First-principles data

Cs2SnCl3Br (I4mm), (100) surface, 5.5 Å film | HISS+SOC | VBM depth below vacuum: 5.65 eV